Simulation summary

We ran AMSET (r2SCAN's bands fitted to HSE06's, with spin-orbit coupling) on Ba2TiSnO6 [Fm-3m] (temperature: 600, bands: hse06, carriers: electrons, doping: 21) and found that its μ_n at 600 K from AMSET is 6 cm²/Vs, its electron drift mobility along the second-best axis at T = 600 K from AMSET is 6 cm²/Vs, its relative contribution of polar optical phonons to electron scattering in the pure crystal at 600 K is 96 %, its Fröhlich scattering rate for electrons in the pristine material at 600 K is 255.2 per ps, its AMSET electron mobility at n = 10²¹ cm⁻³ and 600 K is 14 cm²/Vs and its electrical conductivity from AMSET at an electron concentration of 10²¹ cm⁻³ and 600 K is 2304 S/cm.